| Crystal | Symmetry | Theory | Stabilization energy of the most stable spin configuration found, collinear or not, relative to the trial's own configuration [meV per magnetic atom] | Energy gain of noncollinear order at fixed geometry [meV per magnetic atom] | Energy lowering from the most stable collinear to a non-collinear spin structure [meV per magnetic atom] | Noncoplanar stabilization energy relative to the most stable coplanar or collinear spin configuration [meV per magnetic atom] | EFM − E_min (minimum over collinear and non-collinear orders) [meV per magnetic atom] | μ₀M (noncollinearity allowed) [T] |
|---|---|---|---|---|---|---|---|---|
| Zn3Mn5O8 | Pmc21 | r²SCAN+U | 0.0 | 0.0 | 0.0 | 0.0 | 105 | 0.00 |